Simulation summary

GGA-PBEsol run on tetragonal HfIr in P4/mmm finished: enthalpy of formation = -0.90 eV atom⁻¹; vs experiment: HfIr (phase not stated): formation enthalpy = -196.1 kJ/mol (crystal structure not reported)
r²SCAN+SOC run on rhombohedral Zr₂Au₃In₂ in R3̄m finished: enthalpy of formation = -0.43 eV atom⁻¹
r²SCAN run on cubic KAg₃TiSe₄ in P4̄3m finished: enthalpy of formation = -0.80 eV atom⁻¹
rVV10 run on triclinic Hg₃Sb₂BrCl in P1 finished: enthalpy of formation = -0.29 eV atom⁻¹
r²SCAN run on tetragonal AuAlSiSe₄ in I4̄ finished: enthalpy of formation = -0.55 eV atom⁻¹
MACE-MPA-0 (machine-learned potential) run on hexagonal MgYAl in P6₃/mmc finished: enthalpy of formation = -0.30 eV atom⁻¹
optB88-vdW run on B20 RuGe in P2₁3 finished: enthalpy of formation = -0.11 eV atom⁻¹
HSE run on cubic Cs₂Pb₂O₃ in I2₁3 finished: enthalpy of formation = -1.20 eV atom⁻¹
r²SCAN run on tetragonal CsRb₂TaTe₄ in I4̄2m finished: enthalpy of formation = -0.98 eV atom⁻¹
LDA run on hexagonal V₄InSnC₂ in P6̄m2 finished: enthalpy of formation = -0.44 eV atom⁻¹
vdW-DF-C09 run on orthorhombic InNbO₄ in Cmcm (remark: doubtful: it includes the strain energy of another functional's geometry) finished: enthalpy of formation = -2.29 eV atom⁻¹
r²SCAN run on tetragonal Ca₄GeSe₅ in I4 finished: enthalpy of formation = -1.87 eV atom⁻¹
r²SCAN run on HgPdAu6 in I4/mmm finished: enthalpy of formation = -0.05 eV atom⁻¹
LDA run on tetragonal AgIn₂AsS₂ in I4̄m2 finished: enthalpy of formation = -0.37 eV atom⁻¹
GGA-PBEsol run on CaZnO2 in Cmcm finished: enthalpy of formation = -2.20 eV atom⁻¹
HSE run on cubic Ba₂ZnGe in Fm3̄m finished: enthalpy of formation = -0.39 eV atom⁻¹